Computed values

* amorphous SiO2 with 4.1 OH per nm², etch step (*O)2SiF(OH) + HF(g) + HF(g) → (*O)SiF2(OH) + *OH + HF(g) (HF breaking the Si-O back bond, with a second HF as the proton's relay), at a site where one Si atom starts bonded to F at 1.59, O at 1.59, O at 1.61, O at 1.63 Å, 1.45 nm² cell: transition-state theory on HSE06-D3(BJ)//r²SCAN+rVV10 (remark: r2SCAN+rVV10 missed its lab check on barriers; one patch of a glass that a learned potential made; one site of one small amorphous model; the reference surface relaxed to a lower form; the surface is metastable, as it has a lower form) log10 of the rate coefficient in s⁻¹ for crossing the activation barrier from the adsorbed state, 25 °C -3.6, log10 of the rate coefficient in s⁻¹ for crossing the activation barrier from the adsorbed state, 250 °C 2.8, log10 of the rate coefficient in s⁻¹ for crossing the activation barrier from the adsorbed state, 600 °C 6.1
* hydrogen-terminated silicon (110) with one Si-H bond per top-layer atom, etch step (*Si)(*SiH)SiF2 → the surface without it + SiF2(g) (SiF2 leaving; once the site has reacted with 1 HF), 1.25 nm² slab model: transition-state theory on HSE06-D3(BJ)//r²SCAN+rVV10 with a ωB97M-V cluster correction (remark: r2SCAN+rVV10 missed its lab check on barriers) common logarithm of the barrier-crossing rate coefficient in s⁻¹ at 25 °C -24.9, common logarithm of the barrier-crossing rate coefficient in s⁻¹ at 250 °C -8.2, common logarithm of the barrier-crossing rate coefficient in s⁻¹ at 600 °C 0.6